{"formula": "tetragonal Sc7ZrSb4", "sg": "I-42m", "xc": "PBEsol", "bulk modulus [GPa]": 83}
{"formula": "trigonal MoTiS3Te", "sg": "P3m1", "xc": "rVV10", "bulk modulus [GPa]": 51}
{"formula": "tetragonal RuZr2Ta2", "sg": "I4/mmm", "xc": "PBEsol", "bulk modulus [GPa]": 127}
{"formula": "B27-TiB", "xc": "PET-OMAD-S (machine-learned potential)", "bulk modulus [GPa]": 186}
{"formula": "Na2Cd2F4BrCl", "sg": "I4mm", "xc": "SevenNet-0 (machine-learned potential)", "bulk modulus [GPa]": 24}
{"formula": "tetragonal Cu2CaSiS4", "sg": "I-42m", "xc": "PBEsol", "bulk modulus [GPa]": 69}
{"formula": "CoIn4", "sg": "Pm-3m", "xc": "PBEsol", "bulk modulus [GPa]": 65}
{"formula": "Li3Cu", "sg": "Fm-3m", "xc": "MACE-MPA-0 (machine-learned potential)", "bulk modulus [GPa]": 23}
{"formula": "orthorhombic PdLuAs", "sg": "Pnma", "xc": "PET-OMat-S (machine-learned potential)", "bulk modulus [GPa]": 109}
{"formula": "orthorhombic WIr3O8", "sg": "Immm", "xc": "PBEsol", "bulk modulus [GPa]": 288}
{"formula": "monoclinic Bi2MgF8", "sg": "C2/m", "xc": "rVV10", "bulk modulus [GPa]": 76}
{"formula": "CoAlSi", "sg": "F-43m", "xc": "PBEsol", "bulk modulus [GPa]": 157}